## clean Cu(111) + 6.1 F/nm², recoil ejection of Cu from the surface, Cu kicked along the outward surface normal with 5.739 eV, bonded by 9 Cu-Cu and 1 Cu-F bonds, 1.44 Å beneath the topmost atom, 0.66 nm² supercell, T = 0 K, single trajectory
r²SCAN molecular dynamics results
remark: may be off, as the trajectory didn't conserve energy well
greatest force pulling the Cu back: 2.35 eV/Å
rise of the Cu at the greatest force: 0.75 Å
angle of its flight from the normal (as the Cu comes clear): 7 degrees
kinetic energy of its lateral motion (as the Cu comes clear): 0.01 eV
kinetic energy of the slab (as the Cu comes clear): 0.30 eV
largest displacement in the slab (as the Cu comes clear): 1.51 Å